Computed values

ωB97M-V//ωB97X-D3(BJ) gives the gas-phase dissociation SiCpCl⁺ → SiCl⁺ + Cp (remark: not checked against measurements) a 0 K dissociation energy of 2.25 eV.
ωB97M-V//ωB97X-D3(BJ) predicts that the RuHCl2 + Cl⁺ dissociation channel of the isolated, rearranged RuHCl3⁺ ion (remark: not checked against measurements; a ground state's spin is unsure) has a 0 K dissociation energy of 6.05 eV.
ωB97M-V//ωB97X-D3(BJ) predicts that the gas-phase reaction AlH2(OH)⁻ → AlH2⁻ + OH (remark: not checked against measurements; the ion is at best metastable) has a 0 K dissociation energy of 4.42 eV.
ωB97M-V//ωB97X-D3(BJ) gives AlCl⁺ formation via neutral loss of PH3 from AlCl(PH3)⁺ in the gas phase (remark: not checked against measurements) a 0 K dissociation energy of 1.64 eV.
ωB97M-V//ωB97X-D3(BJ) gives the gas-phase dissociation Rh(NH2)(OAc)2⁺ → Rh(NH2)(OAc) + OAc⁺ (rearranged) (remark: not checked against measurements) a 0 K dissociation energy of 2.83 eV.
ωB97M-V//ωB97X-D3(BJ) predicts that the dissociation of gaseous Al(NH2)2⁻ into Al(NH2) and NH2⁻ (remark: not checked against measurements) has a 0 K dissociation energy of 2.91 eV.
ωB97M-V//ωB97X-D3(BJ) gives the gas-phase dissociation SiCl3(OSiH3)⁺ → SiCl3 + SiH3O⁺ (rearranged) (remark: not checked against measurements) a 0 K dissociation energy of 1.27 eV.
ωB97M-V//ωB97X-D3(BJ) predicts that the gas-phase dissociation WF3(NH2)⁺ → WF3⁺ + NH2 (remark: not checked against measurements; a ground state's spin is unsure; spin-contaminated) has a 0 K dissociation energy of 4.36 eV.
ωB97M-V//ωB97X-D3(BJ) predicts that the gas-phase dissociation TeMe⁻ → Te⁻ + CH3 (remark: not checked against measurements) has a 0 K dissociation energy of 1.98 eV.
ωB97M-V//ωB97X-D3(BJ) gives F atom loss from gas-phase RhF4⁻ to give RhF3⁻ (remark: not checked against measurements; a ground state's spin is unsure) a 0 K dissociation energy of 3.93 eV.
ωB97M-V//ωB97X-D3(BJ) gives the gas-phase dissociation InMe2(NHtBu)⁻ → InMe(NHtBu)⁻ + CH3 (remark: not checked against measurements) a 0 K dissociation energy of 1.46 eV.
ωB97M-V//ωB97X-D3(BJ) predicts that the dissociation of gaseous MnO2⁺ into MnO and O⁺ (remark: not checked against measurements; the double hybrid and the other functionals disagree; a ground state's spin is unsure) has a 0 K dissociation energy of 7.36 eV.
ωB97M-V//ωB97X-D3(BJ) gives the reaction Mo(CO)(PF3)⁺(g) → Mo(PF3)(g) + CO⁺(g) (remark: not checked against measurements; a ground state's spin is unsure) a 0 K dissociation energy of 9.23 eV.
ωB97M-V//ωB97X-D3(BJ) predicts that the gas-phase fragmentation of precursor ion [MnO2Cl]⁺ to rearranged product ion [MnOCl]⁺ by neutral loss of O (remark: not checked against measurements; unsure, as CCSD(T) disagrees; the double hybrid and the other functionals disagree; spin-contaminated; a ground state's spin is unsure) has a 0 K dissociation energy of 1.81 eV.
ωB97M-V//ωB97X-D3(BJ) gives the gas-phase dissociation AlCpH⁺ → AlH + Cp⁺ (remark: not checked against measurements) a 0 K dissociation energy of 5.10 eV.
ωB97M-V//ωB97X-D3(BJ) gives the gas-phase dissociation SnF4(C2H4)⁺ (in loosely held pieces) → SnF4⁺ + C2H4 (remark: not checked against measurements) a 0 K dissociation energy of 4.18 eV.
ωB97M-V//ωB97X-D3(BJ) predicts that the gas-phase reaction Co(CO)(NO)(N2)⁻ → Co(CO)(N2)⁻ + NO (remark: not checked against measurements; the double hybrid and the other functionals disagree; spin-contaminated) has a 0 K dissociation energy of 2.18 eV.
ωB97M-V//ωB97X-D3(BJ) predicts that the dissociation of gaseous SnF3I⁺ into SnF2I and F⁺ (remark: not checked against measurements) has a 0 K dissociation energy of 11.37 eV.
ωB97M-V//ωB97X-D3(BJ) gives the gas-phase dissociation Ru(O2CH)2⁺ → Ru(O2CH)⁺ + O2CH (remark: not checked against measurements) a 0 K dissociation energy of 3.59 eV.
ωB97M-V//ωB97X-D3(BJ) gives the gas-phase dissociation AuCl(CO)⁻ → Au(CO)⁻ + Cl (remark: not checked against measurements; unsure, as CCSD(T) disagrees) a 0 K dissociation energy of 3.94 eV.
ωB97M-V//ωB97X-D3(BJ) gives the gas-phase dissociation W(vinyl)F5⁻ → W(vinyl)F4⁻ (rearranged) + F (remark: not checked against measurements; a ground state's spin is unsure) a 0 K dissociation energy of 5.00 eV.
ωB97M-V//ωB97X-D3(BJ) predicts that I atom loss from gas-phase SI2⁻ to give SI⁻ (remark: not checked against measurements) has a 0 K dissociation energy of 1.16 eV.
ωB97M-V//ωB97X-D3(BJ) predicts that the gas-phase dissociation Rh(C4H6)⁺ → Rh + 1,3-C4H6⁺ (ligand: butadiene) (remark: not checked against measurements; a ground state's spin is unsure; an atom's spin-orbit lowering may be too small) has a 0 K dissociation energy of 4.63 eV.
ωB97M-V//ωB97X-D3(BJ) gives the gas-phase dissociation LaCl2(SMe)⁻ → LaCl(SMe)⁻ + Cl (remark: not checked against measurements) a 0 K dissociation energy of 5.56 eV.
ωB97M-V//ωB97X-D3(BJ) predicts that gas-phase fragmentation of the GeCl2(CO)⁻ anion to Cl⁻ and neutral GeCl(CO) (remark: not checked against measurements) has a 0 K dissociation energy of 1.58 eV.
ωB97M-V//ωB97X-D3(BJ) gives the gas-phase dissociation AlMeBr2⁻ → AlBr2⁻ + CH3 (remark: not checked against measurements) a 0 K dissociation energy of 1.87 eV.
ωB97M-V//ωB97X-D3(BJ) gives the SnH2F + H⁺ dissociation channel of the isolated, rearranged SnH3F⁺ ion (remark: not checked against measurements) a 0 K dissociation energy of 7.54 eV.
ωB97M-V//ωB97X-D3(BJ) gives the Se⁺ + Cl dissociation channel of isolated SeCl⁺ (remark: not checked against measurements) a 0 K dissociation energy of 3.10 eV.
ωB97M-V//ωB97X-D3(BJ) predicts that the gas-phase dissociation C2H5F⁺ → CH3CHF⁺ + H (parent molecule: fluoroethane) (remark: not checked against measurements) has a 0 K dissociation energy of 0.61 eV.
ωB97M-V//ωB97X-D3(BJ) gives the reaction Ni(CO)2(OH2)⁺(g) → Ni(CO)(OH2)(g) + CO⁺(g) (remark: not checked against measurements; unsure, as CCSD(T) disagrees; the double hybrid and the other functionals disagree) a 0 K dissociation energy of 8.81 eV.
ωB97M-V//ωB97X-D3(BJ) gives the gas-phase dissociation WCp(CO)(NO)⁻ → WCp(NO)⁻ + CO (remark: not checked against measurements; far from the other functionals) a 0 K dissociation energy of 2.50 eV.
ωB97M-V//ωB97X-D3(BJ) predicts that the dissociation of gaseous TiCl2I⁺ into TiClI and Cl⁺ (remark: not checked against measurements; unsure, as CCSD(T) disagrees) has a 0 K dissociation energy of 8.32 eV.